First-principles data

We ran DFT-LDA on a (11-20) slab of CoNiGeSi3 (R3m) (t_film = 7.7 Å) (remark: doubtful: it includes the strain energy of another functional's geometry) and found that its surface formation energy is 1.73 J m⁻².

When a (10-10) slab of wurtzite ZnS (t_film = 9.7 Å) is calculated with SevenNet-0 (machine-learned potential), the surface formation energy is 0.43 J m⁻².

We ran PET-OMAD-S+D3(BJ) (machine-learned potential) on B2AsN (P-4m2) and found that its V/N is 9.3 Å³/atom.

We ran GGA-PBE on a neutral Ga vacancy in In3GaAsSb3 (Pmm2) (32-atom cell, from the pure elements) (remark: doubtful: it includes the strain energy of another functional's geometry) and found that its E_form is 1.88 eV.

We ran GGA-PBEsol on a neutral Sb monovacancy (VSb) in cubic K3Sb (Fm-3m) (simulation box of 32 atoms) and found that its mean radial displacement of the defect's first coordination shell (positive outward) is -0.038 Å and its largest displacement magnitude among host-lattice atoms is 0.302 Å.

We ran GGA-PBEsol on a (11-20) slab of ordered Ga0.2Al0.8Sb (R3m) (t_film = 4.4 Å) and found that its electron affinity is 3.80 eV.

We ran HSE06@PBE on ordered Ge0.5Si0.5O2 (P21/c) and found that its calculated band gap Eg is 4.96 eV.

We ran PBE+D3(BJ) on a sheet of Pt3SeS5 (R3) (2 layers) and found that its mean nearest-neighbor separation is 2.406 Å, its height difference Δz between the highest and lowest atoms is 7.433 Å and its average interlayer distance d is 4.834 Å.